Compound & Space group & System & Method & Remark & Result \\
\hline
BN (boron nitride) & No. 216 & complex formed by C on the B site and C on the B site ($\mathrm{C_{B}}$–$\mathrm{C_{B}}$) & HSE06 & - & binding energy of the complex (positive = bound) for E$_{F}$ at the VBM -0.81 eV; binding energy of the complex (positive = bound) for E$_{F}$ at midgap -0.81 eV; binding energy of the complex (positive = bound) for neutral defects 1.79 eV \\
diamond cubic elemental silicon & - & complex formed by a substitutional Al dopant and O at an interstitial site ($\mathrm{Al_{Si}}$–$\mathrm{O_{i}}$) & r2SCAN & - & binding energy of the complex (positive = bound) for $\mathrm{Al_{Si}}$′ + $\mathrm{O_{i}}^{×}$ -> ($\mathrm{Al_{Si}}$–$\mathrm{O_{i}}$)′ 0.08 eV \\
baddeleyite-type hafnium(IV) oxide & - & complex formed by Al on the Hf site and S on the O site ($\mathrm{Al_{Hf}}$–$\mathrm{S_{O}}$) & HSE06 & the host may rearrange around Al_Hf–S_O(+5); Al_Hf–S_O(+5) may not be converged; the host may rearrange around S_O(+6); S_O(+6) may not be converged; a level of Al_Hf–S_O may be missing & binding energy of the complex (positive = bound) for $\mathrm{Al_{Hf}}$′ + $\mathrm{S_{O}}^{••••••}$ -> ($\mathrm{Al_{Hf}}$–$\mathrm{S_{O}}$)$^{•••••}$ 3.77 eV \\
HfSiO4 & I41/amd & N on O's site next to Ti on Hf's site & HSE06 & - & binding energy of the complex (positive = bound) for $\mathrm{N_{O}}^{•••}$ + $\mathrm{Ti_{Hf}}^{×}$ -> ($\mathrm{N_{O}}$–$\mathrm{Ti_{Hf}}$)$^{•••}$ 1.50 eV; binding energy of the complex (positive = bound) for $\mathrm{N_{O}}^{••}$ + $\mathrm{Ti_{Hf}}^{×}$ -> ($\mathrm{N_{O}}$–$\mathrm{Ti_{Hf}}$)$^{••}$ 0.93 eV; binding energy of the complex (positive = bound) for $\mathrm{N_{O}}^{•}$ + $\mathrm{Ti_{Hf}}^{×}$ -> ($\mathrm{N_{O}}$–$\mathrm{Ti_{Hf}}$)$^{•}$ 0.73 eV; binding energy of the complex (positive = bound) for $\mathrm{N_{O}}^{×}$ + $\mathrm{Ti_{Hf}}^{×}$ -> ($\mathrm{N_{O}}$–$\mathrm{Ti_{Hf}}$)$^{×}$ 0.28 eV; binding energy of the complex (positive = bound) for $\mathrm{N_{O}}$′ + $\mathrm{Ti_{Hf}}^{×}$ -> ($\mathrm{N_{O}}$–$\mathrm{Ti_{Hf}}$)′ 0.66 eV; binding energy of the complex (positive = bound) for $\mathrm{N_{O}}$′ + $\mathrm{Ti_{Hf}}$′ -> ($\mathrm{N_{O}}$–$\mathrm{Ti_{Hf}}$)′′ -0.40 eV \\